Within r²SCAN, lithium niobite (LiNbO₂) is found to have a weighted surface energy of the Wulff shape of 1.60 J/m², a dominant facet family's share of the equilibrium crystal shape (ECS) area of 40 %, a flatness of the minimum-surface-energy crystal shape of 1.5, an elongation of the Wulff shape of 1, a degree of sphericity of the equilibrium crystal habit of 0.87 and a formation energy at a particle size of 5 nm of -2.476 eV per atom.
Al2 Se1 Si1 (space group P4̄m2) (face: (0 0 1)) was studied in r2SCAN+rVV10, where its weighted surface energy of the Wulff shape equals 0.93 J/m², its dominant facet family's share of the equilibrium crystal shape (ECS) area equals 58 %, its flatness of the minimum-surface-energy crystal shape equals 1.12, its elongation of the Wulff shape equals 1, its degree of sphericity of the equilibrium crystal habit equals 0.94 and its formation energy at a particle size of 5 nm equals -0.169 eV per atom.
barium molybdenum oxide (Ba₄Mo₃O₁₀) (space group I4/mmm) was studied in r²SCAN, where its weighted surface energy of the Wulff shape equals 0.85 J/m², its dominant facet family's share of the equilibrium crystal shape (ECS) area equals 53 %, its flatness of the minimum-surface-energy crystal shape equals 2.16, its elongation of the Wulff shape equals 1, its degree of sphericity of the equilibrium crystal habit equals 0.81 and its formation energy at a particle size of 5 nm equals -2.559 eV per atom.
bismuth tantalum oxide (BiTa₃O₉) (space group P3̄m1) was studied in r²SCAN, where its weighted surface energy of the Wulff shape equals 0.50 J/m², its dominant facet family's share of the equilibrium crystal shape (ECS) area equals 46 %, its flatness of the minimum-surface-energy crystal shape equals 2.58, its elongation of the Wulff shape equals 1, its degree of sphericity of the equilibrium crystal habit equals 0.80 and its formation energy at a particle size of 5 nm equals -2.646 eV per atom.
Within r²SCAN, Th4Te5 (space group I4/m) (face: (0 0 1)) is found to have a weighted surface energy of the Wulff shape of 0.51 J/m², a dominant facet family's share of the equilibrium crystal shape (ECS) area of 59 %, a flatness of the minimum-surface-energy crystal shape of 1, an elongation of the Wulff shape of 1.19, a degree of sphericity of the equilibrium crystal habit of 0.84 and a formation energy at a particle size of 5 nm of -1.157 eV per atom.
In (space group Cmcm) was studied in r2SCAN+rVV10 (remark: with most of the surface rearranged), where its weighted surface energy of the Wulff shape equals 0.59 J/m², its flatness of the minimum-surface-energy crystal shape equals 1.04, its elongation of the Wulff shape equals 1.01, its degree of sphericity of the equilibrium crystal habit equals 0.97 and its formation energy at a particle size of 5 nm equals 0.127 eV per atom. As measured, In (I4/mmm) has a mean surface energy of 0.6 J/m².
Within r²SCAN, CsBa2Nb3O10 (space group P4/mmm) is found to have a weighted surface energy of the Wulff shape of 0.47 J/m², a dominant facet family's share of the equilibrium crystal shape (ECS) area of 60 %, a flatness of the minimum-surface-energy crystal shape of 3.01, an elongation of the Wulff shape of 1, a degree of sphericity of the equilibrium crystal habit of 0.74 and a formation energy at a particle size of 5 nm of -2.978 eV per atom.
Within r2SCAN+rVV10, Na2 O5 Si2 (space group P2/c) is found to have a weighted surface energy of the Wulff shape of 0.54 J/m², a dominant facet family's share of the equilibrium crystal shape (ECS) area of 41 %, a flatness of the minimum-surface-energy crystal shape of 1.1, an elongation of the Wulff shape of 3.01, a degree of sphericity of the equilibrium crystal habit of 0.74 and a formation energy at a particle size of 5 nm of -2.661 eV per atom.
Within r2SCAN+rVV10, lead telluride (PbTe₂) (space group Pnnm) is found to have a weighted surface energy of the Wulff shape of 0.28 J/m², a dominant facet family's share of the equilibrium crystal shape (ECS) area of 37 %, a flatness of the minimum-surface-energy crystal shape of 1.04, an elongation of the Wulff shape of 1.13, a degree of sphericity of the equilibrium crystal habit of 0.91 and a formation energy at a particle size of 5 nm of -0.130 eV per atom.
Within r²SCAN, intermetallic ZrGaAl₂ (space group P4/mmm) is found to have a weighted surface energy of the Wulff shape of 0.91 J/m², a dominant facet family's share of the equilibrium crystal shape (ECS) area of 97 %, a flatness of the minimum-surface-energy crystal shape of 1.02, an elongation of the Wulff shape of 1, a degree of sphericity of the equilibrium crystal habit of 0.86 and a formation energy at a particle size of 5 nm of -0.355 eV per atom.
Within r²SCAN, ZrSn2O6 (space group Pbcn) is found to have a weighted surface energy of the Wulff shape of 1.44 J/m², a dominant facet family's share of the equilibrium crystal shape (ECS) area of 56 %, a flatness of the minimum-surface-energy crystal shape of 1.05, an elongation of the Wulff shape of 1.05, a degree of sphericity of the equilibrium crystal habit of 0.93 and a formation energy at a particle size of 5 nm of -2.322 eV per atom.
Cs1 Ir4 Pr3 Ru4 Si8 (space group P4/mmm) was studied in r²SCAN, where its weighted surface energy of the Wulff shape equals 0.76 J/m², its dominant facet family's share of the equilibrium crystal shape (ECS) area equals 70 %, its flatness of the minimum-surface-energy crystal shape equals 4.81, its elongation of the Wulff shape equals 1, its degree of sphericity of the equilibrium crystal habit equals 0.64 and its formation energy at a particle size of 5 nm equals -0.697 eV per atom.
intermetallic CsNaLiBi (space group P3̄m1) was studied in r2SCAN+rVV10, where its weighted surface energy of the Wulff shape equals 0.17 J/m², its dominant facet family's share of the equilibrium crystal shape (ECS) area equals 59 %, its flatness of the minimum-surface-energy crystal shape equals 2.96, its elongation of the Wulff shape equals 1 and its formation energy at a particle size of 5 nm equals -0.465 eV per atom.
barium bismuth oxide (Ba₄Bi₆O₁₉) (space group I23) was studied in r²SCAN (remark: with most of the surface rearranged), where its weighted surface energy of the Wulff shape equals 0.81 J/m², its flatness of the minimum-surface-energy crystal shape equals 1, its elongation of the Wulff shape equals 1, its degree of sphericity of the equilibrium crystal habit equals 0.95 and its formation energy at a particle size of 5 nm equals -1.507 eV per atom.
Within r2SCAN+rVV10, cesium copper sulfide (CsCuS) (space group Pnma) is found to have a weighted surface energy of the Wulff shape of 0.39 J/m², a dominant facet family's share of the equilibrium crystal shape (ECS) area of 25 %, a flatness of the minimum-surface-energy crystal shape of 1.03, an elongation of the Wulff shape of 1.01, a degree of sphericity of the equilibrium crystal habit of 0.95 and a formation energy at a particle size of 5 nm of -0.781 eV per atom.
Within r2SCAN+U+rVV10, CaNi2O5 (space group P-1) is found to have a weighted surface energy of the Wulff shape of 1.60 J/m², a dominant facet family's share of the equilibrium crystal shape (ECS) area of 21 %, a flatness of the minimum-surface-energy crystal shape of 1.17, an elongation of the Wulff shape of 1.16, a degree of sphericity of the equilibrium crystal habit of 0.90 and a formation energy at a particle size of 5 nm of -1.277 eV per atom.
Within r2SCAN+rVV10, indium nitride (In₅N₄) (space group R3m) (remark: with most of the surface rearranged) is found to have a weighted surface energy of the Wulff shape of 1.09 J/m², a dominant facet family's share of the equilibrium crystal shape (ECS) area of 48 %, a flatness of the minimum-surface-energy crystal shape of 1.72, an elongation of the Wulff shape of 1, a degree of sphericity of the equilibrium crystal habit of 0.84 and a formation energy at a particle size of 5 nm of 0.060 eV per atom.
lithium yttrium magnesium telluride (LiYMgTe₃) (space group P6₃22) was studied in r2SCAN+rVV10, where its weighted surface energy of the Wulff shape equals 0.61 J/m², its dominant facet family's share of the equilibrium crystal shape (ECS) area equals 50 %, its flatness of the minimum-surface-energy crystal shape equals 1, its elongation of the Wulff shape equals 1.08, its degree of sphericity of the equilibrium crystal habit equals 0.96 and its formation energy at a particle size of 5 nm equals -1.195 eV per atom.
LiCuO2 (space group C2/m) was studied in r2SCAN+U, where its weighted surface energy of the Wulff shape equals 0.57 J/m², its dominant facet family's share of the equilibrium crystal shape (ECS) area equals 56 %, its flatness of the minimum-surface-energy crystal shape equals 2.45, its elongation of the Wulff shape equals 1.97, its degree of sphericity of the equilibrium crystal habit equals 0.67 and its formation energy at a particle size of 5 nm equals -1.184 eV per atom.
Within r²SCAN, intermetallic Ir₂Cd₃ (space group P4₁32) (remark: with most of the surface rearranged) is found to have a weighted surface energy of the Wulff shape of 1.04 J/m², a flatness of the minimum-surface-energy crystal shape of 1, an elongation of the Wulff shape of 1, a degree of sphericity of the equilibrium crystal habit of 0.97 and a formation energy at a particle size of 5 nm of 0.192 eV per atom.
Within r²SCAN, magnesium titanium nitride (MgTi₂N₃) (space group P3̄m1) is found to have a weighted surface energy of the Wulff shape of 1.33 J/m², a dominant facet family's share of the equilibrium crystal shape (ECS) area of 100 %, a flatness of the minimum-surface-energy crystal shape of 1, an elongation of the Wulff shape of 1.01, a degree of sphericity of the equilibrium crystal habit of 0.81 and a formation energy at a particle size of 5 nm of -1.582 eV per atom.
Within r²SCAN, NaPt (space group P-6m2) (face: (0 0 1)) (remark: with most of the surface rearranged) is found to have a weighted surface energy of the Wulff shape of 0.41 J/m², a dominant facet family's share of the equilibrium crystal shape (ECS) area of 64 %, a flatness of the minimum-surface-energy crystal shape of 1, an elongation of the Wulff shape of 2.16, a degree of sphericity of the equilibrium crystal habit of 0.88 and a formation energy at a particle size of 5 nm of -0.172 eV per atom.
Cs1 Ge2 Ir12 Sc4 Zn2 (space group I4/mmm) was studied in r²SCAN, where its weighted surface energy of the Wulff shape equals 0.74 J/m², its dominant facet family's share of the equilibrium crystal shape (ECS) area equals 71 %, its flatness of the minimum-surface-energy crystal shape equals 4.97, its elongation of the Wulff shape equals 1, its degree of sphericity of the equilibrium crystal habit equals 0.62 and its formation energy at a particle size of 5 nm equals -0.393 eV per atom.
Within GGA-PBEsol, NiAs-type BaO (space group P6₃/mmc) is found to have a weighted surface energy of the Wulff shape of 0.63 J/m², a dominant facet family's share of the equilibrium crystal shape (ECS) area of 43 %, a flatness of the minimum-surface-energy crystal shape of 1, an elongation of the Wulff shape of 1, a degree of sphericity of the equilibrium crystal habit of 0.96 and a formation energy at a particle size of 5 nm of -2.496 eV per atom.